* monoclinic palladium telluride (Pd5Te2) in C2/m, monoclinic, (001) face, t_film = 11.8 Å: PET-OMat-S (machine-learned potential) (remark: doubtful: a label or description may not fit the structure that was computed) surface energy γ 0.6 J/m²
* orthorhombic Sc-Pt-Ga compound Sc3Pt2Ga in Immm, orthorhombic: r²SCAN mean density of states in a window of roughly ±0.4 eV centred on E_F 0.520 states/eV per atom
* α-WP2, tungsten-site iridium (IrW), substitution level 1/12: PBEsol substitutional energy 0.9 eV
* tetragonal Ca-Zn-Ga compound Ca6ZnGa(100) in I4/mmm, tetragonal, t_film = 7.8 Å: PBEsol surface energy γ 0.6 J/m²
* monoclinic Ba2CaLa3Ge3Sn3 in C2, monoclinic: r²SCAN+D3(BJ) mean density of states in a window of roughly ±0.4 eV centred on E_F 0.664 states/eV per atom, mixing energy relative to CaLaGeSn and BaLaGeSn in the Amm2 structure 13.80 meV/atom
* tetragonal Zr-Pd-Ag compound Zr4PdAg in P4/mmm, tetragonal, neutral zirconium vacancy (VZr) (12-fold site), supercell size: 24 atoms, reference: pure elements: r²SCAN+SOC (remark: doubtful: it includes the strain energy of another functional's geometry) formation energy 3.0 eV
* tetragonal gallium aluminum nitride (Ga2AlN3) in P-4m2, tetragonal, neutral nitrogen vacancy (VN) (site 1 of 3), supercell size: 48 atoms, reference: pure elements: PET-OMat-S (machine-learned potential) formation energy 2.6 eV
* Cd6SSeTe4 in Cm, neutral Cd vacancy (site 5 of 6), 24-atom cell, from the pure elements: PET-MAD-S 1.6+D3(BJ) (machine-learned potential) formation energy 3.2 eV
* tetragonal lanthanum nitride (LaN2) in I4/mmm, tetragonal, nitrogen-site carbon (CN), 4.17% C substitution: r²SCAN lattice constant a 3.746 Å, lattice parameter c 6.269 Å, average distance from the impurity site to its closest neighbour 1.210 Å, relative change in volume per atom 1.388 %
* trigonal Nb-W-Mo-Co compound NbW2MoCo8 in P3m1, trigonal, neutral molybdenum on the tungsten site (MoW) (next to 12 Co, 1 Nb and 3 W), supercell size: 36 atoms, reference: pure elements: vdW-DF2 (remark: doubtful: it includes the strain energy of another functional's geometry) formation energy 0.0 eV
* tetragonal Mg-Pd-Bi compound Mg2PdBi in P4/mmm, tetragonal, magnesium-site silver (AgMg), substitution level 1/16: HSE06 substitutional energy 0.6 eV
* monoclinic chromium tungsten nitride (CrWN2) in Cm, monoclinic, chromium-site vanadium, substitution level 1/8: PBEsol lattice constant a 4.913 Å, cell length b 2.860 Å, lattice parameter c 5.525 Å, mean dopant–neighbour distance over the 6 closest atoms 2.104 Å, relative change in volume per atom -0.170 %
* CdHg2Zn2Te5 in C2, (100) surface, 20.0 Å film: r²SCAN electron affinity 4.5 eV
* calcium magnesium antimonide (CaMgSb2), film with its surfaces parallel to the (100) planes, ~9 Å thick ({100} of the parent tetragonal lattice), outermost Mg replaced by Zn: HSE06 electron affinity 3.9 eV
* hexagonal strontium gold indium germanide (Sr3AuIn3Ge2) in P-62m, hexagonal: vdW-DF3-opt2 mean density of states in a window of roughly ±0.2 eV centred on E_F 0.242 states/eV per atom
* hexagonal Ba-Ca-In-Al compound Ba4CaInAl5 in P-6m2, hexagonal, aluminum-site silicon (SiAl) (4-fold site), substitution level 1/20: r²SCAN mean density of states in a window of roughly ±0.4 eV centred on E_F 0.532 states/eV per atom